Computed values

compound & symmetry & functional & result \\
\hline
tetragonal YScIn2N4 & P4/mmm, tetragonal & rSCAN & computed band gap 0.43 eV \\
rhombohedral YScAsTe & R3m, rhombohedral & OFR2 & volume 24.3 Å³ per atom \\
Rb3WO3F3 & R3 & DFT-r2SCAN & volume 19.0 Å³ per atom \\
hexagonal RhB & - & PET-OMAD-S (machine-learned potential) & shear modulus (Hill average) 124.2 GPa; Young's modulus (Hill average) 325.9 GPa; elastic constant C11 465.9 GPa; elastic constant C12 225.5 GPa; elastic constant C13 212.7 GPa; elastic constant C33 387.0 GPa \\